Simulation summary

Task: estimate the BEEF-vdW on rev-vdW-DF2 geometries result for an ordered monolayer of the phosphonic acid C8H19O3P (R-PO(OH)2 → RPO3* + H2, R = octyl) on bare Ag(111) (remark: not checked against measurements; a small difference, which magnifies errors).
Answer: incremental reaction energy per added molecule (3.47 → 3.97 nm⁻², negative if exothermic) 3.0 eV and incremental reaction energy per added molecule (3.97 → 4.63 nm⁻², negative if exothermic) 1.7 eV